We ran r²SCAN on Hf4N5 (space group I4/m) and found that its mean Bader charge (Hf) is 2.29 e and its mean Bader charge (N) is -1.83 e.